DFT results

r2SCAN+rVV10 with HSE06 band edges run on bilayer with ZrSe3 on top of Cu2WS4 (remark: this method failed a lab check: barrier for holes) finished: valence-band edge of the bottom layer above that of the top layer = -0.526 eV
r2SCAN with HSE06 band edges run on Ta5Si3 on Ge(001) finished: electron barrier height = 0.58 eV, hole barrier height = 0.07 eV
r2SCAN+rVV10 run on Ag(100) on Bi2O3(010) (remark: this method failed a lab check: work of separation) finished: work of separation W_sep = 0.61 J m⁻²
r2SCAN+rVV10 with dielectric-dependent hybrid r2SCAN band edges run on GaSb(100)/AlSb(100), lattice match 2 finished: valence-band edge of the film above that of the substrate = 0.54 eV [experimental value: the interface of GaSb with AlSb: valence band offset 0.4 eV (GaSb's edge is the higher, 300 K)]
r2SCAN with HSE06 band edges run on ErGa3/Si(111) interface (remark: this method failed its lab check; 4f levels left out) finished: electron barrier height = 0.55 eV, hole barrier height = 0.57 eV
r2SCAN+rVV10 run on Ru(10-10) on Bi2O2Se(112) (remark: this method failed a lab check: work of separation) finished: work of separation W_sep = 2.21 J m⁻²
r2SCAN+rVV10 with HSE06 band edges run on Ga7Te10(01-12)/ZnSe(110) finished: valence-band edge of the film above that of the substrate = 0.83 eV, conduction-band edge of the film above that of the substrate = -0.03 eV
r2SCAN meta-GGA run on HfO2/crystalline Ti3TaN4 interface, interfacial oxygen 2 nm⁻² (remark: a learned potential made the glass; this method failed its lab check) finished: effective work function = 4.226 eV
HSE06 + spin-orbit coupling run on ZnxCd1−xSe (x = 0.375)/MgSe heterojunction on Zn0.375Cd0.625Se(001) finished: conduction-band edge of the second layer above that of the first layer = 1.052 eV, valence-band edge of the first layer above that of the second layer = 0.837 eV, theoretical energy gap of the first layer = 1.630 eV, theoretical energy gap of the second layer = 3.518 eV
r2SCAN+rVV10 run on ScSi(001) on KI(100) finished: shortest interfacial contact distance = 3.09 angstrom, interfacial dipole = 1.28 eV
HSE06 with r2SCAN's spin-orbit shift run on bilayer with WSeTe on top of MoxW1−xTe2 (x = 0.5) finished: theoretical energy gap of the bottom layer = 1.286 eV, theoretical energy gap of the top layer = 1.493 eV
r2SCAN+rVV10 run on Ni2Ge(100) on ZrSe3(001) finished: shortest interfacial contact distance = 2.28 angstrom, interfacial dipole = -0.13 eV